Calculated properties

LAK on r2SCAN geometries predicts that a Ga atom (bonded to 4 O; to 5 O without the defect; 1.95 Å from the defect) at an O vacancy (charge +2; the missing O was bonded to 2 Ga and 1 Zn; nearest metals Ga at 1.9 Å, Zn at 2.0 Å, Ga at 2.7 Å, Ga at 3.3 Å and Zn at 3.4 Å) in non-crystalline Ga-Zn oxide of metal composition Ga:Zn = 1:1 (remark: such values missed their lab check; a learned potential made the glass) has a quadrupole coupling C_Q of ⁷¹Ga of -21.9 MHz.

harmonic transition-state theory on optB88-vdW//rev-vdW-DF2 predicts that Ru(tmm)(CO)3* → Ru(CO)3* + tmm* on the Ru(10-15) surface precovered to 11.8 H nm⁻² (1.69 nm² cell, tmm: trimethylenemethane) (remark: the same calculation in rev-vdW-DF2 missed its lab check on clean surfaces' barriers; a ligand is bound by another atom than usual; may be too fast, as any rise to the separated fragments isn't counted) has a log10 of the forward rate constant in s⁻¹ (200 °C) of 5.5, a log10 of the forward rate constant in s⁻¹ (300 °C) of 6.9 and a log10 of the forward rate constant in s⁻¹ (400 °C) of 7.9.

a mean-field microkinetic model on r2SCAN+rVV10//rev-vdW-DF2 (worse than guessing on published processes) predicts that thermal ALD of TiSi2 on Si-terminated C54 TiSi2(111) using Ti(N(CH3)2)4 followed by SiH2I2 (doses: 10 Pa for 2 s then 100 Pa for 10 s, with 5 s purges) (remark: this model missed its lab check; growth from the precursor alone may be false; the model has no sink for the precursor's carbon, so any that stays limits growth; some by-products' volatility is assumed; saturation is unsure, as dense layers rebuild the surface; no growth of TiSi2, with solid SiC favoured; that may be false, as this functional puts deposition too far uphill) has a net Ti growth per cycle (200 °C) of 0.00 atoms/nm².

GGA-PBEsol gives the band of the umbrella of CH3 bonded to C (6 modes per cell) at the reacting site after the step O-H* + Hf(OiPr)4 → O-Hf(OiPr)3* + iPrOH on (101) surface of α-cristobalite SiO2 with 4.9 Q³ silanols/nm² (cell covering 1.6 square nanometres) (remark: not checked against measurements; another conformer than in r2SCAN+rVV10; the product may have lower forms) an infrared intensity (per cell, field normal to the surface) of 22 km/mol.